DFT results

At the HSE06+SOC level, n-type conduction in AuLaBaTe3 (Cmcm) shows a maximum S²σ/τ at room temperature of 4.9 ×10¹⁰ W/(m K² s), a maximum S²σ/τ at 600 K of 13 ×10¹⁰ W/(m K² s) and a maximum S²σ/τ at 900 K of 24 ×10¹⁰ W/(m K² s).
At the DFT (r2SCAN) level, Rb10SrSn12 (I-43m) shows a one-dimensional rms displacement of Rb atoms at 0 K of 0.061 Å, a one-dimensional rms displacement of Sr atoms at 0 K of 0.043 Å and a one-dimensional rms displacement of Sn atoms at 0 K of 0.046 Å.